aluminum nitride AlN, defect pair of Be substituting for Al and a vacant N site, lowest-energy configuration for each charge state | DFT-HSE06 (remark: not checked against measurements) | change in formation energy at a hydrostatic volume change of -1.5% (charge +1, Fermi level at the valence band top): -27 meV | change in formation energy at a hydrostatic volume change of +1.5% (charge +1, Fermi level at the valence band top): 16 meV | change in formation energy at -2% biaxial strain in the (001) plane (charge +1, Fermi level at the valence band top): -211 meV | change in formation energy at +2% biaxial strain in the (001) plane (charge +1, Fermi level at the valence band top): 113 meV | change in formation energy at -1% strain under uniaxial stress along [100] in the most favourable orientation (charge +1, Fermi level at the valence band top): -74 meV | change in formation energy at +1% strain under uniaxial stress along [100] in the most favourable orientation (charge +1, Fermi level at the valence band top): 9 meV
beta-Ga2O3 (C2/m), Ti on Ga's site next to Zn on Ga's site, in its lowest form at each charge | DFT-HSE06 (remark: the supercell may bias an open shell's anisotropy; not checked against measurements) | change in formation energy at a hydrostatic volume change of -1.5% (charge +1, Fermi level at the valence band top): 88 meV | change in formation energy at a hydrostatic volume change of +1.5% (charge +1, Fermi level at the valence band top): -87 meV | change in formation energy at -2% biaxial strain in the (001) plane (charge +1, Fermi level at the valence band top): 208 meV | change in formation energy at +2% biaxial strain in the (001) plane (charge +1, Fermi level at the valence band top): -154 meV | change in formation energy at -1% strain under uniaxial stress along [100] (charge +1, Fermi level at the valence band top): 53 meV | change in formation energy at +1% strain under uniaxial stress along [100] (charge +1, Fermi level at the valence band top): -52 meV